an extra H atom in amorphous Ta50C25N25, in one cell, at the highest saddle of the easiest endless path, with nearby atoms Ta 1.76, Ta 1.80, Ta 1.81, N 1.97 Å away, without zero-point energy
functional: DFT (r2SCAN)
remark: not checked against measurements; the chain of hops may not join up in DFT; for H in metallic glasses such barriers are mostly above the measured ones; a learned potential made the glass
permeation activation energy (per atom, referenced to gas-phase H₂): 1.09 eV
activation energy of the diffusion coefficient: 1.43 eV